Relaxed structures from a DFT study of interstitial H near the interface of SiO2 on the polar faces of GaN

They can include metastable forms and reference structures, such as a clean host or a free molecule. Learned potentials proposed many of the starting structures, and made any amorphous part.

A periodic cell (Ga158H13N150O146Si66, net moment 1 μB), relaxed in HSE06:
533
Lattice="11.0371 11.4701 0 -11.9201 11.4701 0 0.483 -0.349 25.1699" pbc="T T T"
N -9.175 8.863 0.448
N 2.307 8.862 0.444
N -3.018 7.221 0.514
N -3.464 18.688 0.518
N -6.882 11.132 0.62
N 4.595 11.13 0.616
N -2.093 4.199 0.706
N 3.226 5.745 0.729
N 0.122 6.495 0.731
N -6.065 8.03 0.697
N 5.41 8.026 0.702
N -2.538 15.667 0.711
N 5.809 16.366 0.745
N 2.784 17.218 0.721
N -0.322 17.962 0.731
N -0.765 9.58 0.833
N 1.453 11.944 0.85
N -5.671 16.362 0.758
N -1.209 21.048 0.836
N -1.164 1.202 0.915
N 1.014 3.483 0.862
N -3.757 10.37 0.861
N 7.721 10.367 0.858
N -10.028 11.944 0.864
N -1.605 12.672 0.915
N -4.72 13.409 0.913
N 6.76 13.41 0.902
N 0.57 14.952 0.856
N -7.804 14.204 0.98
N 3.673 14.204 0.967
Ga -7.403 9.366 1.227
Ga 4.074 9.364 1.228
Ga -3.462 5.448 1.266
Ga 1.885 7.077 1.274
Ga -1.22 7.752 1.263
Ga -4.277 8.563 1.333
Ga 7.199 8.56 1.335
Ga -10.448 10.102 1.328
Ga 1.034 10.102 1.321
Ga -3.905 16.915 1.275
Ga 1.441 18.546 1.27
Ga -1.665 19.219 1.262
Ga -2.499 2.448 1.442
Ga 2.768 4.007 1.447
Ga -0.352 4.754 1.372
Ga 5.001 6.215 1.383
Ga -5.16 11.599 1.404
Ga 6.319 11.599 1.393
Ga -8.198 12.368 1.368
Ga 3.28 12.367 1.36
Ga -2.94 13.915 1.449
Ga 2.325 15.478 1.436
Ga -0.796 16.221 1.373
Ga 4.56 17.688 1.371
Ga 0.565 1.718 1.508
Ga -2.02 10.904 1.504
Ga 9.457 10.903 1.5
Ga 0.125 13.185 1.502
Ga -6.036 14.669 1.541
Ga 5.441 14.671 1.523
N -7.381 9.333 3.225
N 4.097 9.329 3.225
N 1.461 18.532 3.249
N -1.667 19.258 3.248
N -0.325 4.737 3.327
N -3.412 5.511 3.255
N -6.484 6.272 3.309
N 4.993 6.266 3.322
N 1.905 7.059 3.255
N -1.221 7.791 3.252
N 7.195 8.546 3.285
N -4.281 8.552 3.285
N -10.452 10.083 3.287
N 1.027 10.082 3.284
N 6.316 11.603 3.349
N -8.236 12.373 3.345
N 3.242 12.372 3.333
N -0.771 16.205 3.328
N -3.856 16.975 3.265
N 0.588 1.691 3.426
N -2.52 2.452 3.392
N 2.774 3.989 3.379
N -2.054 10.859 3.425
N 9.423 10.858 3.422
N -5.16 11.604 3.362
N 0.146 13.159 3.421
N -2.961 13.918 3.398
N 5.435 14.676 3.433
N 2.33 15.462 3.368
N -6.043 14.671 3.453
Ga 0.127 6.537 3.908
Ga -2.965 7.274 3.939
Ga -6.058 8.064 3.922
Ga 5.419 8.061 3.927
Ga -9.124 8.829 3.932
Ga 2.354 8.829 3.934
Ga 2.782 17.257 3.94
Ga -0.316 18.006 3.902
Ga -3.408 18.739 3.942
Ga -1.173 21.022 3.949
Ga -1.185 1.183 4.026
Ga 1.006 3.486 4.002
Ga -2.098 4.255 3.965
Ga -5.155 5.012 3.974
Ga 3.222 5.783 3.954
Ga -0.73 9.556 3.956
Ga -3.832 10.329 3.983
Ga 7.641 10.326 3.972
Ga -6.927 11.092 3.969
Ga 4.55 11.091 3.96
Ga -10.004 11.859 3.97
Ga 1.475 11.86 3.967
Ga -1.624 12.652 4.034
Ga -4.717 13.383 4.028
Ga 6.756 13.384 4.007
Ga -7.828 14.162 4.012
Ga 3.651 14.163 3.993
Ga 0.564 14.955 3.998
Ga -2.541 15.717 3.975
Ga -5.597 16.478 3.991
N 1.009 3.47 5.932
N -2.097 4.255 5.914
N -5.16 5.014 5.919
N 3.238 5.771 5.9
N 0.138 6.531 5.88
N -2.962 7.286 5.901
N -6.039 8.064 5.892
N 5.436 8.055 5.898
N -9.117 8.84 5.892
N 2.361 8.835 5.894
N -0.722 9.569 5.911
N -3.824 10.334 5.94
N 7.646 10.327 5.925
N -6.92 11.099 5.932
N 4.557 11.095 5.921
N -10.016 11.86 5.921
N 1.463 11.861 5.917
N 6.746 13.394 5.94
N 3.653 14.172 5.936
N 0.567 14.942 5.926
N -2.542 15.712 5.926
N -5.603 16.478 5.937
N 2.801 17.252 5.881
N -0.305 18.005 5.87
N -3.406 18.748 5.904
N -1.163 21.035 5.9
N -1.182 1.172 5.971
N -1.62 12.64 5.977
N -4.723 13.395 5.965
N -7.827 14.172 5.962
Ga -2.528 2.461 6.534
Ga -0.32 4.74 6.529
Ga 1.917 7.048 6.507
Ga -1.197 7.799 6.537
Ga 9.424 10.827 6.542
Ga 3.221 12.374 6.544
Ga 5.431 14.697 6.543
Ga 2.329 15.478 6.528
Ga -0.764 16.215 6.521
Ga 1.474 18.519 6.497
Ga -1.64 19.268 6.533
Ga 0.605 1.68 6.566
Ga 2.763 4.002 6.557
Ga -3.414 5.519 6.59
Ga -6.48 6.284 6.56
Ga 4.995 6.277 6.573
Ga -4.277 8.556 6.57
Ga 7.2 8.551 6.568
Ga -7.355 9.318 6.572
Ga 4.124 9.318 6.57
Ga -10.453 10.088 6.572
Ga 1.03 10.091 6.575
Ga -2.047 10.837 6.572
Ga -5.15 11.607 6.575
Ga 6.326 11.606 6.559
Ga -8.259 12.371 6.556
Ga 0.164 13.15 6.574
Ga -2.954 13.918 6.574
Ga -6.044 14.691 6.567
Ga -3.853 16.98 6.602
N 1.943 7.051 8.437
N 1.496 18.527 8.423
N 0.62 1.672 8.524
N 2.735 4.013 8.497
N -0.323 4.718 8.472
N -6.465 6.286 8.519
N 5.005 6.27 8.535
N -1.201 7.799 8.491
N -4.264 8.563 8.534
N 7.213 8.556 8.532
N -7.337 9.319 8.547
N 4.144 9.316 8.545
N -10.451 10.097 8.547
N 1.037 10.098 8.547
N -2.022 10.826 8.531
N 9.445 10.818 8.49
N -5.14 11.613 8.53
N 6.341 11.612 8.512
N -8.267 12.376 8.505
N 3.221 12.381 8.486
N 0.188 13.152 8.523
N -2.955 13.902 8.514
N 8.496 13.93 8.461
N -6.05 14.694 8.516
N 5.427 14.708 8.487
N 2.316 15.5 8.453
N -0.774 16.206 8.455
N -1.65 19.276 8.485
N -3.429 5.517 8.554
N -3.869 16.971 8.569
Ga 0.173 6.521 8.998
Ga 9.839 12.648 9.009
Ga 3.628 14.209 9.034
Ga -0.272 18.002 8.996
Ga -2.092 4.225 9.124
Ga 2.352 8.803 9.138
Ga -6.92 11.139 9.116
Ga 4.561 11.143 9.105
Ga -1.587 12.643 9.116
Ga 6.737 13.423 9.117
Ga -7.852 14.2 9.059
Ga 0.571 14.966 9.134
Ga -2.52 15.684 9.143
Ga 2.795 17.257 9.148
Ga 1.904 20.272 9.138
Ga 0.991 3.464 9.18
Ga 3.23 5.775 9.174
Ga -2.953 7.29 9.197
Ga -6 8.032 9.203
Ga 5.478 8.024 9.197
Ga -0.705 9.541 9.197
Ga -3.795 10.344 9.168
Ga 7.686 10.343 9.158
Ga -10.001 11.867 9.223
Ga 1.488 11.882 9.233
Ga -4.727 13.413 9.152
Ga -5.641 16.454 9.245
Ga 5.836 16.463 9.229
Ga -3.393 18.752 9.195
Ga -1.165 21.02 9.197
N 0.236 6.514 10.865
N 9.806 12.662 10.888
N -7.913 14.23 10.941
N 3.574 14.243 10.913
N -0.216 18.026 10.863
N -1.56 12.628 11.031
N -2.108 4.21 11.064
N 3.241 5.766 11.097
N -9.09 8.818 11.089
N 2.408 8.799 11.1
N -3.736 10.364 11.118
N 7.754 10.368 11.106
N -6.934 11.162 11.086
N 4.562 11.159 11.078
N -4.758 13.417 11.106
N 6.698 13.432 11.064
N 0.534 15.017 11.078
N -2.531 15.649 11.089
N 2.819 17.278 11.063
N 0.914 3.434 11.204
N -2.954 7.279 11.18
N 5.503 8.046 11.215
N -5.977 8.063 11.228
N -0.654 9.474 11.232
N 1.539 11.876 11.249
N 5.788 16.437 11.244
N -3.398 18.732 11.177
N -1.129 20.967 11.226
N -9.982 11.876 11.291
N -5.692 16.425 11.262
Ga 4.167 9.354 11.445
Ga -7.333 9.354 11.46
Ga -0.363 4.842 11.604
Ga -1.938 10.858 11.636
Ga -0.776 16.329 11.586
Ga 0.449 1.581 11.679
Ga -1.112 7.591 11.658
Ga 9.544 10.914 11.669
Ga -5.116 11.623 11.718
Ga 6.372 11.635 11.678
Ga -8.162 12.518 11.728
Ga 3.327 12.531 11.708
Ga -2.935 13.846 11.691
Ga 8.489 13.889 11.654
Ga -6.18 14.583 11.717
Ga 5.291 14.597 11.698
Ga 2.311 15.511 11.734
Ga -1.566 19.084 11.656
Ga 2.735 3.998 11.779
Ga -3.448 5.453 11.759
Ga 1.909 6.997 11.773
Ga -3.879 16.904 11.763
Ga 1.471 18.48 11.762
Ga -4.201 8.62 11.899
Ga 7.283 8.619 11.873
Ga 1.14 10.052 11.869
Ga 0.16 13.231 11.855
Ga 0.647 21.5 11.911
Ga 4.921 6.274 11.961
Ga 4.481 17.75 11.953
O -0.848 6.038 13.063
O -1.278 17.475 13.065
O 10.479 11.774 13.185
O -7.054 13.49 13.195
O 4.425 13.519 13.176
H 2.751 3.932 13.308
H 1.662 6.938 13.282
H 2.335 15.452 13.263
H 1.258 18.372 13.273
O -5.401 11.18 13.422
O 6.174 11.294 13.412
O -3.041 13.229 13.41
O 8.481 13.453 13.413
O -3.296 5.302 13.549
O -1.325 11.245 13.511
O -3.733 16.738 13.552
O -4.062 8.936 13.705
O 7.389 8.942 13.665
O 1.293 9.791 13.689
O 0.915 21.145 13.661
O 4.724 6.432 13.784
O 4.303 17.845 13.78
H -0.707 10.645 13.963
Si -1.883 5.574 14.243
Si 9.348 12.384 14.242
Si -2.309 16.992 14.235
Si 7.035 10.354 14.382
Si -2.341 12.264 14.449
Si -4.583 10.273 14.46
O 8.445 11.128 14.749
Si -7.003 13.847 14.802
Si 4.467 13.878 14.781
O 3.012 8.046 14.945
Si -9.205 9.442 14.947
Si 2.274 9.483 14.942
O 3.472 10.589 14.925
O -5.898 15.053 14.879
O 5.578 15.076 14.879
O -1.82 15.627 14.935
O 2.674 19.532 14.93
O -1.355 4.248 14.976
O -8.119 10.658 14.984
Si 3.852 6.668 15.122
O -3.326 11.155 15.062
Si 3.428 18.112 15.111
O 2.78 5.444 15.312
O -1.895 6.816 15.284
O -8.448 14.344 15.324
O 3.018 14.37 15.298
O 2.304 16.927 15.296
O -2.307 18.211 15.299
O -0.932 1.665 15.455
O -1.428 13.061 15.504
O 0.948 3.466 15.688
O -5.626 10.072 15.689
O 6.037 10.216 15.668
O -6.55 12.599 15.714
O 4.905 12.631 15.697
O 0.487 14.892 15.707
Si -0.621 3.182 15.936
Si 2.459 3.984 15.927
Si 4.669 11.044 15.937
Si -1.081 14.604 15.935
Si 1.993 15.461 15.91
O -4.147 5.801 16.028
Si -6.899 11.033 15.984
O -4.6 17.272 16.02
Si 6.297 15.746 16.167
Si -5.197 15.752 16.165
O 1.424 9.617 16.295
O 0.99 20.952 16.308
Si -3.006 6.903 16.443
Si -3.437 18.356 16.432
O -6.752 6.72 16.528
O 4.712 6.772 16.537
O 8.149 8.464 16.637
O -3.36 8.474 16.684
O -4.08 14.73 16.717
O 7.427 14.732 16.701
O -1.078 9.862 16.84
O -1.492 21.317 16.877
O -6.361 15.894 17.283
O 5.15 15.868 17.308
O -1.169 3.312 17.473
O 2.594 4.073 17.512
Si -2.546 9.619 17.506
Si 0.395 9.591 17.512
Si 8.947 9.602 17.485
O -7.357 10.808 17.512
O 4.177 10.777 17.454
O -1.637 14.764 17.466
O 2.144 15.567 17.493
Si -0.025 21.026 17.527
O -3.49 10.908 17.728
O 8.026 10.917 17.671
Si 5.208 5.911 17.846
Si 4.783 17.358 17.849
O -2.408 6.424 17.866
O -2.864 17.887 17.867
Si -2.699 3.162 18.044
Si -3.163 14.63 18.057
O 0.465 8.158 18.279
O 0.009 19.613 18.336
O -10.626 10.768 18.529
O 0.791 10.791 18.538
O -4.92 6.384 18.68
O 6.544 6.39 18.681
O -3.417 13.245 18.829
O 8.082 13.242 18.808
Si 2.688 4.833 18.913
O 4.009 5.779 18.916
Si 2.258 16.302 18.906
O 3.581 17.244 18.916
O 9.286 9.149 19.007
O -2.13 9.195 19.018
Si -7.127 11.28 19.04
Si 4.374 11.263 18.986
Si 7.502 11.747 18.976
Si -3.996 11.751 19.025
O -3.161 4.318 19.092
Si -3.388 5.925 19.059
O 5.913 11.717 19.124
O -3.621 15.791 19.099
Si -3.844 17.4 19.063
O 1.399 5.781 19.16
O -5.583 11.718 19.178
O 3.483 12.594 19.245
O 0.971 17.239 19.191
O -7.996 12.624 19.296
Si 0.937 7.278 19.563
Si 0.498 18.729 19.603
O 2.401 15.084 19.936
O 2.809 3.632 19.967
O -7.533 10.035 20.016
O 3.963 10.025 19.974
Si -10.792 11.291 20.062
Si 0.686 11.305 20.079
O 2.224 8.008 20.205
O 1.782 19.465 20.25
O 1.591 1.352 20.315
Si 9.36 10.068 20.345
O 8.078 11.043 20.324
O 1.169 12.83 20.312
Si -8.863 13.55 20.31
Si 2.646 13.533 20.275
O -2.919 6.587 20.447
Si -2.102 10.092 20.375
O -3.394 11.053 20.363
O -0.847 11.096 20.523
O 10.621 11.069 20.456
O -3.37 18.053 20.453
O -0.295 7.122 20.624
O -0.737 18.558 20.658
Si -8.675 9.336 20.943
Si 2.821 9.335 20.912
O 1.615 10.402 21.032
O -9.89 10.395 21.052
Si -1.754 7.341 21.282
Si -2.201 18.802 21.29
O -2.055 8.923 21.47
O -2.493 20.388 21.462
O 3.516 13.637 21.63
O -8.009 13.654 21.676
O -6.579 11.525 22.349
O 3.221 8.893 22.428
O 4.899 11.508 22.351
O -8.265 8.911 22.46
O -1.849 6.751 22.811
Si -7.109 12.959 22.808
Si 4.384 12.953 22.791
O -2.301 18.214 22.818
O -5.765 8.974 23.423
O 5.71 8.967 23.429
O 4.933 4.511 23.504
O -0.421 4.614 23.549
O 1.126 7.654 23.531
O 5.593 13.727 23.547
O 4.487 15.97 23.501
O 0.673 19.125 23.542
O -1.681 2.243 23.623
O -3.112 4.417 23.645
O 2.335 5.048 23.577
O -5.9 13.732 23.566
O -2.126 13.712 23.626
O -0.865 16.08 23.553
O 1.894 16.526 23.568
O -4.51 6.577 23.664
O 6.962 6.572 23.671
O 0.678 12.645 23.741
O -3.558 15.885 23.652
O 1.123 1.184 23.753
O 4.263 6.931 23.826
O -3.169 8.645 23.847
O 8.309 8.641 23.846
Si 2.308 8.695 23.776
Ga -5.878 10.716 23.79
O -1.573 10.656 23.843
Ga 5.602 10.71 23.792
O 9.907 10.656 23.843
O -4.133 11.23 23.826
O 7.347 11.225 23.823
O 3.833 18.398 23.818
Si 1.848 20.171 23.795
Ga 0.773 5.904 23.941
Si -2.957 7.06 23.947
O -9.815 10.207 23.888
O 1.696 10.207 23.869
O 3.251 12.538 23.943
Ga 0.328 17.371 23.941
O -8.224 12.517 23.967
Ga -5.318 15.484 23.974
Ga 6.163 15.482 23.96
Si -3.405 18.526 23.953
Ga -0.623 0.896 24.112
Si -1.681 3.78 24.053
Si 3.781 5.396 24.104
Si -5.744 7.574 24.099
Si 5.729 7.569 24.106
Ga -1.065 12.366 24.111
Si -2.126 15.248 24.058
Si 3.342 16.868 24.096
Si -3.037 10.176 24.264
Si 8.444 10.172 24.261
Si -9.603 11.753 24.278
Si 1.883 11.755 24.263
H 1.509 3.078 25.011
H -0.341 9.351 24.989
H 7.219 13.023 25.048
H 1.061 14.549 25.005
H -0.78 20.819 24.991
H -4.265 13.024 25.06
H -7.239 13.87 25.136
H 4.229 13.868 25.122
